* BiGa2S4 (P4/nnc): r2SCAN meta-GGA S 3p orbital occupancy per atom 4.6, occupied S 3p band centre relative to the VBM -2.18 eV
* V₂W₂Al (C2/m, no. 12): r2SCAN meta-GGA ρλ product along the least favorable axis 23.1 ×10⁻¹⁶ Ω m²
* FePd₄CuGa₂ (P4/mmm, no. 123): r2SCAN meta-GGA volume per atom 13.9 Å^3/atom
* CoHf₂N₂ (I4/mmm, no. 139): r2SCAN meta-GGA minimum Co–N interatomic distance 1.96 Å, minimum Hf–N interatomic distance 2.24 Å
* VRhPd₂ (Pmmn, no. 59): r2SCAN meta-GGA ρλ product along the least favorable axis 36.4 ×10⁻¹⁶ Ω m²
* Fe₂NiPt (Pmmm, no. 47): r2SCAN meta-GGA magnetic moment per atom 1.78 μ_B/atom
* C12H11N3OS (P-1): r2SCAN+rVV10 distance to the convex hull 255 meV per atom, cohesive energy per atom 4.98 eV per atom, density 1.54 g/cm^3
* RaSn₅Br₁₂ (C2/m, no. 12), 119Sn Mössbauer spectrum: r2SCAN+rVV10 site-averaged isomer shift δ_IS (CaSnO₃ or SnO₂ reference) 4.26 mm/s
* NaDyS₂ (R3̄m, no. 166): r2SCAN meta-GGA K_0 50 GPa
* MoRh₂Ir (Cmcm, no. 63): r2SCAN meta-GGA C_abs/V of a small sphere in water (400–700 nm) 5.4 μm²/μm³, C_abs/V of a small sphere in water (700–1350 nm) 2.7 μm²/μm³
* Mg₂CoPt₉ (P4/mmm, no. 123): r2SCAN meta-GGA maximum spin moment within an atomic sphere 2.34 Bohr magnetons
* RbK₂Sn₂Br₇ (Imm2, no. 44): r2SCAN+rVV10 electron effective mass m* 0.34 m_e
* La₂YIr₄Ge₃ (P4̄m2, no. 115): r2SCAN meta-GGA density of states at the Fermi energy 0.46 per eV per atom
* Fr₂CaBr₄ (I4/mmm, no. 139): r2SCAN+rVV10 density of states effective mass for electrons 0.35 m_e, effective density of states in the conduction band at 300 K 5.1e+18 per cm³, E_CB2 − E_CB1 0.47 eV, hole mass 7.3 m_e, hole density-of-states effective mass 9.6 m_e, hole effective density of states (Nv) at 300 K 7.4e+20 per cm³
* Sc₆RuGe₂ (P6̄2m, no. 189): r2SCAN meta-GGA unscreened plasma frequency 1.67 eV, square root of the mean-square Fermi velocity 2.01 ×10⁵ m/s, interconnect figure of merit ρλ 39.8 ×10⁻¹⁶ Ω m², lowest free-carrier plasma energy 1.37 eV, maximum Drude plasma frequency 2.15 eV, electrical resistivity times electron mean free path (ρ·λ) for transport along the best axis 26.0 ×10⁻¹⁶ Ω m²
* Cu₅PuBr₁₂ (C2/m, no. 12): r2SCAN+U+rVV10 density of states at the Fermi energy 0.28 per eV per atom